DFT results

| Crystal | Symmetry | System | Theory | Remark | γ$_{surf}$ [J m-2] |
|---|---|---|---|---|---|
| Ba4As2O | I4mm | (100) surface, 7.6 Å film | SCAN+rVV10 | doubtful: it includes the strain energy of another functional's geometry | 0.74 |